Simulation summary

DFT-LDA predicts that Zn₂SeTe (P3m1, No. 156) (ε_[0001] = +1%, uniaxial) has a V/N of 24.7 Å³/atom.